Computed values

rVV10 run on skippenite (Bi2Se2Te) (R-3m) finished: bulk modulus = 38 GPa
PBE0 run on Si (silicon) (C2/m) finished: computed band gap = 1.52 eV; vs experiment: Si (diamond-type): band gap = 1.1 eV (indirect)
GGA-PBEsol run on MgCdNF (P3m1) finished: lowest optical phonon at the zone centre (negative if imaginary) = 65.31 cm⁻¹
GGA-PBEsol run on ordered Ge0.5Sn0.5Se2, atomically thin sheet finished: electron affinity = 5.52 eV
PBE+D4 run on trigonal Te (P3121), +2% biaxial strain in the (0001) plane, other dimensions held finished: lowest optical phonon at the zone centre (negative if imaginary) = 81.15 cm⁻¹
PET-MAD-S 1.6 (machine-learned potential) run on CuAu-I ordered In0.5Ga0.5As (P-4m2) finished: volume = 25.6 Å³ per atom
r²SCAN+D3(BJ)-ATM run on TaZrCN (P3m1), [1-100] axis strained uniaxially by +1.2% finished: density of states within about 0.2 eV of the Fermi level = 0.680 states/eV per atom, mean Fermi velocity = 2.930 10⁵ m/s, energy relative to the unstrained cell = 2.126 meV/atom, uniaxial stress, positive in tension = 4.936 GPa
PBE+D3(BJ) run on ordered PtS0.5Se1.5 (P3m1) finished: volume = 19.1 Å³ per atom